With G0W0@ωB97X-D3(BJ)//ωB97X-D3(BJ), we obtain for gaseous Rh(iPr-amd)(CO)2 (name: dicarbonyl(N,N'-diisopropylacetamidinato)rhodium) (remark: not checked against measurements) an ionisation energy of occupied level 13, counted from the highest, degenerate levels grouped of 14.3 eV, an ionisation energy of occupied level 14, counted from the highest, degenerate levels grouped of 14.7 eV, an ionisation energy of occupied level 15, counted from the highest, degenerate levels grouped of 15.2 eV, an ionisation energy of occupied level 16, counted from the highest, degenerate levels grouped of 15.4 eV, an ionisation energy of occupied level 17, counted from the highest, degenerate levels grouped of 15.5 eV and an ionisation energy of occupied level 18, counted from the highest, degenerate levels grouped of 15.7 eV.
Calculations on an O atom (bonded to 3 In and 1 Zn; 2.83 Å from the defect) at an O vacancy holding one H (charge +1; as H on metal; the missing O was bonded to 3 In and 1 Ga; nearest metals Ga at 1.8 Å, In at 2.2 Å, In at 2.5 Å, In at 2.8 Å and In at 3.6 Å) in amorphous indium gallium zinc oxide with an atomic ratio of In:Ga:Zn = 10:1:1 with LAK on r²SCAN geometries (remark: such values missed their lab check; a learned potential made the glass; the structure isn't a minimum in HSE06) yield a NQCC C_Q for ¹⁷O of 3.30 MHz.
With ωB97M-V/SMD//B3LYP-D4, we obtain for the aqueous cleavage of the Si-C bond of SiF₃-C₂H₅ (a cluster model of a low-k film, as made or after a plasma) by acid hydrolysis with H₃O⁺ (3 additional explicit water molecules, 1 M etchant, associative mechanism) (remark: this method missed its lab check; probably too high, as the hydronium must stay beside the bond) a maximum Gibbs energy rise from the reactants or any minimum to a later transition state at 25 °C of 182.2 kJ mol⁻¹, a log10 of the per-bond transition state theory rate in s⁻¹ at 25 °C in 1 M etchant of -19.1 and a log k_2 (Eyring, per bond, k_2 in M⁻¹ s⁻¹, 25 °C, infinite dilution) of -19.1.
Calculations on the SiF₃(NHSiF₃) + H₂O reaction yielding SiF₃(NH₂) + SiF₃(OH) in water (1 M in pure H2O, no dissociation, no explicit solvent waters) with PBE0-D3(BJ)/SMD//B3LYP-D4 (remark: checked against only a few measurements) yield a reaction Gibbs energy Δ_rG at 25 °C of -50.3 kJ mol⁻¹.
With LAK with a full core hole on r²SCAN geometries, we obtain for an O atom (of a hydroxyl; neighbours Ga at 1.87 Å (which has 4 O), Ga at 1.96 Å (6 O); H at 0.976 Å; 0.98 Å from the defect) at interstitial H (charge +1; as a hydroxyl; nearest metals Ga at 2.4 Å, Ga at 2.5 Å, In at 3.0 Å, Ga at 3.2 Å and Ga at 3.3 Å) in a-In-Ga-O (cation ratio In:Ga = 1:2) (broadening = 1 eV, energy calibrated to expt. ZnO peak) (remark: not checked against measurements; a learned potential made the glass; includes a lasting rearrangement of the glass) a σ_peak of the O K-edge absorption (single peak) of 1.75 Mb.
Calculations on the product complex of the gas-phase ligand exchange RhCl(PF3)2 + SiH(CH3)3 → RhH(PF3)2 + SiCl(CH3)3 (singlet) with r²SCAN-D4//ωB97X-D3(BJ) (remark: not checked against measurements) yield an enthalpy relative to the separated reactants at 298 K of -101.4 kJ mol⁻¹.
Calculations on a carbon-for-oxygen substitution (C_O) in ferroelectric orthorhombic HfO₂ (on O bonded to 4 Hf at 2.18 Å on average, magnetization 0 μB per cell at charge +4 and 1 μB per cell at charge +3, not the lowest-energy form at charge +3) with r²SCAN (remark: it has rearranged away from the named sites; from an extrapolated curve; such values missed their lab check) yield a reorganisation energy λ for q = +3, starting at the q = +4 equilibrium geometry of 1.17 eV and a mean number of phonons emitted (Huang–Rhys factor) on relaxing in charge state +3 from the charge +4 geometry of 55.
Calculations on the complex formation equilibrium [Co(C₂H₇NO)(H₂O)₄]³⁺ + C₂H₇NO ⇄ [Co(C₂H₇NO)₂(H₂O)₂]³⁺ + 2 H₂O in aqueous medium (ligand, in any protonation state: ethanolamine) with r²SCAN-D4/SMD//B3LYP-D4 with no outer waters (remark: the same calculation in ωB97M-V/SMD missed its lab check; the method's mean absolute error on like measurements is 10.1 log units) yield a log stability constant (log₁₀ K) at 25 °C of 15.4.